Calculated properties

Pd6CuAl2 (space group No. 69), (001) facet, thickness t = 6.1 Å by r2SCAN+D3(BJ) → density of states within about 0.2 eV of the Fermi level 0.392 states/eV per atom
YTaN2 (space group No. 166) by r2SCAN+SOC → density of states within about 0.2 eV of the Fermi level 0.320 states/eV per atom, mean Fermi velocity 6.192 10⁵ m/s
CaMgAuAl (space group No. 12), (001) facet, thickness t = 15.1 Å by DFT-PBEsol → density of states within about 0.2 eV of the Fermi level 0.476 states/eV per atom
CdHg2Te3 (space group No. 22), (110) facet, thickness t = 9.0 Å by DFT-HSE06 → density of states within about 0.2 eV of the Fermi level 0.185 states/eV per atom
V2W (space group No. 194), (10-10) facet, thickness t = 4.2 Å by r2SCAN+SOC → density of states within about 0.2 eV of the Fermi level 1.624 states/eV per atom
La3ZnAl3Si2 (space group No. 189), (10-10) facet, thickness t = 6.2 Å by r2SCAN+SOC → density of states within about 0.2 eV of the Fermi level 0.386 states/eV per atom
YFeGe2 (space group No. 166), (11-20) facet, thickness t = 4.0 Å by DFT-HSE06 (remark: not the ground state) → density of states within about 0.2 eV of the Fermi level 0.303 states/eV per atom, spin polarisation near the Fermi level -36.45 %, largest spin moment on one atom 2.894 μB
Ru (space group R-3m), (11-20) surface, 5.4 Å film by DFT-HSE06 → density of states within about 0.2 eV of the Fermi level 0.732 states/eV per atom
CaPd2NiGa4 (space group No. 166) by N12 → density of states within about 0.2 eV of the Fermi level 0.369 states/eV per atom
Zr2Co2Sn (space group No. 127) by HSEsol → density of states within about 0.2 eV of the Fermi level 0.335 states/eV per atom
WCr2, (10-10) film, about 8 Å thick by DFT-r2SCAN → density of states within about 0.2 eV of the Fermi level 1.019 states/eV per atom
InAu2SnBi (space group No. 12), (001) facet, thickness t = 8.1 Å by r2SCAN+rVV10 → density of states within about 0.2 eV of the Fermi level 0.350 states/eV per atom
Fe2Al (space group No. 141), (001) facet, thickness t = 16.7 Å by DFT-PBEsol → density of states within about 0.2 eV of the Fermi level 0.797 states/eV per atom, spin polarisation near the Fermi level -44.89 %, largest spin moment on one atom 2.295 μB
TaCo4Al5 (space group P4/mmm), (110) surface, 6.0 Å film by vdW-DF-cx → density of states within about 0.2 eV of the Fermi level 0.901 states/eV per atom
HfV2B6 (space group P6/mmm), (10-10) surface, 13.7 Å film by mBEEF → density of states within about 0.2 eV of the Fermi level 0.360 states/eV per atom
Ca3Au2AgIn3 (space group No. 189) by DFT-r2SCAN (remark: doubtful) → density of states within about 0.2 eV of the Fermi level 0.492 states/eV per atom
Sc2GeS (space group No. 166), (10-10) facet, thickness t = 4.3 Å by DFT-HSE06 → density of states within about 0.2 eV of the Fermi level 0.259 states/eV per atom
Co5Ni2 (space group No. 12), (001) facet, thickness t = 10.8 Å by DFT-r2SCAN → density of states within about 0.2 eV of the Fermi level 0.826 states/eV per atom, spin polarisation near the Fermi level -65.09 %, largest spin moment on one atom 2.175 μB
RhAuCu2 (space group P4/mmm), (110) surface, 7.8 Å film by DFT-r2SCAN → density of states within about 0.2 eV of the Fermi level 1.151 states/eV per atom
RhCo3Pt (space group R3m), (11-20) surface, 7.8 Å film by r2SCAN+rVV10 → density of states within about 0.2 eV of the Fermi level 0.929 states/eV per atom, spin polarisation near the Fermi level -52.78 %, largest spin moment on one atom 2.162 μB
MgGa (space group No. 187), (11-20) facet, thickness t = 7.9 Å by vdW-DF2 → density of states within about 0.2 eV of the Fermi level 0.418 states/eV per atom
Ba2ScO4 (space group No. 139), (001) facet, thickness t = 19.8 Å by AM05 → density of states within about 0.2 eV of the Fermi level 1.203 states/eV per atom
TiPdAu (space group No. 107), (110) facet, thickness t = 9.4 Å by DFT-r2SCAN → density of states within about 0.2 eV of the Fermi level 0.652 states/eV per atom
Hf5In (space group No. 123) by DFT-HSE06 → density of states within about 0.2 eV of the Fermi level 0.728 states/eV per atom
CoGa2Al6 (space group No. 189), (10-10) facet, thickness t = 17.8 Å by DFT-r2SCAN → density of states within about 0.2 eV of the Fermi level 0.302 states/eV per atom
Ca2PtAs2, (001) film, about 10 Å thick (on the ordered crystal's own axes), with Sb for the outermost As by SG4 → density of states within about 0.2 eV of the Fermi level 0.500 states/eV per atom
Y2Rh2Zn (space group No. 15), (100) facet, thickness t = 19.1 Å by HSE12s → density of states within about 0.2 eV of the Fermi level 0.456 states/eV per atom
ScAsTe (space group P4/nmm), (100) surface, 9.7 Å film by v2-sregTM → density of states within about 0.2 eV of the Fermi level 0.484 states/eV per atom
Y2Ni2Sn (space group No. 71), (010) facet, thickness t = 11.1 Å by DFT (LDA) → density of states within about 0.2 eV of the Fermi level 0.743 states/eV per atom
ordered MgIn0.8Al0.2 (space group No. 123), (101) facet, thickness t = 9.4 Å by optB88-vdW (remark: doubtful) → density of states within about 0.2 eV of the Fermi level 0.480 states/eV per atom
SnGe2 (space group I-4m2) by DFT (LDA) → density of states within about 0.2 eV of the Fermi level 0.075 states/eV per atom
Hf2NiC (space group Cmcm), (001) surface, 6.7 Å film by BLYP → density of states within about 0.2 eV of the Fermi level 0.545 states/eV per atom